Simulation summary

aqueous-phase hydrolysis of the Si-O linkage by H3O⁺ in the Si(OH)3-OSiH3 cluster representing SiO2, 1 further explicit water, etchant at 1 mol/L, associative path; ωB97M-V/SMD//B3LYP-D4 (remark: this method missed its lab check; with so few waters the separated reactants lie too high, so the etchant seems too reactive); electronic energy of the reactant complex relative to the separated reactants: -32.5 kJ/mol; electronic energy of the first transition state relative to the separated reactants (Si-O forms and H transfer): 16.6 kJ/mol; electronic energy of the intermediate relative to the separated reactants (adduct): 12.0 kJ/mol; electronic energy of the second transition state relative to the separated reactants (Si-O breaks and H transfer): 22.7 kJ/mol; electronic energy of the product complex relative to the separated reactants: -10.1 kJ/mol
monoclinic hafnia, point defect Si_{Hf}, total spin moment of 1 μB in the -1 charge state and 0 μB in the -2 charge state; DFT-r2SCAN (remark: the host also self-traps holes; such energies were too low in their lab check); vertical emission energy if radiative (hole capture at charge -2): 3.21 eV